Within r²SCAN, ordered K0.75Na0.25Si (P21/c) is found to have a ratio of bulk modulus to shear modulus of 1.79, a speed of sound (longitudinal) of 4.33 km/s, a transverse elastic wave velocity vt of 2.45 km/s, a vm of 2.72 km/s, a Debye temperature of 259 K and a κ_min of 0.52 W/mK.

Rh3MgY2 (P-3m1) was studied in r²SCAN (remark: metallic, and in good metals electrons carry most of the heat), where its ratio of bulk modulus to shear modulus equals 2.47, its speed of sound (longitudinal) equals 4.83 km/s, its transverse elastic wave velocity vt equals 2.48 km/s, its vm equals 2.78 km/s, its Debye temperature equals 314 K and its κ_min equals 0.79 W/mK.

Within r²SCAN, PtRuMn6 (P4/mmm) (remark: metallic, and in good metals electrons carry most of the heat) is found to have a ratio of bulk modulus to shear modulus of 1.61, a speed of sound (longitudinal) of 5.03 km/s, a transverse elastic wave velocity vt of 2.93 km/s, a vm of 3.25 km/s, a Debye temperature of 401 K and a κ_min of 1.0 W/mK.

3R-silver gallate was studied in r²SCAN, where its ratio of bulk modulus to shear modulus equals 3.31, its speed of sound (longitudinal) equals 5.56 km/s, its transverse elastic wave velocity vt equals 2.58 km/s, its vm equals 2.91 km/s, its Debye temperature equals 378 K and its κ_min equals 1.1 W/mK.

Within r²SCAN, Sc4AsSe2S (P2/m) (remark: metallic, and in good metals electrons carry most of the heat) is found to have a ratio of bulk modulus to shear modulus of 1.63, a speed of sound (longitudinal) of 5.95 km/s, a transverse elastic wave velocity vt of 3.46 km/s, a vm of 3.84 km/s, a Debye temperature of 423 K and a κ_min of 0.98 W/mK.

Within r²SCAN, AlRuCoMn (F-43m) (remark: metallic, and in good metals electrons carry most of the heat) is found to have a ratio of bulk modulus to shear modulus of 1.61, a speed of sound (longitudinal) of 6.45 km/s, a transverse elastic wave velocity vt of 3.76 km/s, a vm of 4.17 km/s, a Debye temperature of 533 K and a κ_min of 1.4 W/mK.

GaNb4B (P4/mcc) was studied in r²SCAN (remark: metallic, and in good metals electrons carry most of the heat), where its ratio of bulk modulus to shear modulus equals 1.67, its speed of sound (longitudinal) equals 6.60 km/s, its transverse elastic wave velocity vt equals 3.80 km/s, its vm equals 4.22 km/s, its Debye temperature equals 506 K and its κ_min equals 1.3 W/mK.

Ba5As2O2 (Fmmm) was studied in r²SCAN+rVV10, where its ratio of bulk modulus to shear modulus equals 3.75, its speed of sound (longitudinal) equals 3.34 km/s, its transverse elastic wave velocity vt equals 1.48 km/s, its vm equals 1.67 km/s, its Debye temperature equals 157 K and its κ_min equals 0.35 W/mK.